Simulation summary

compound & space group & system & functional & remark & result \\
\hline
hexagonal DyHS & P-6m2, hexagonal & - & HSE06 & 4f levels left out & computed band gap 2.4 eV \\
orthorhombic yttrium ruthenium boride (YRu2B2) & Fddd, orthorhombic & temperature: 1200 & PET-MAD, by classical dynamics at 300 K & - & linear thermal expansion at 300 K in dynamics under a universal potential 7.5 10⁻⁶/K \\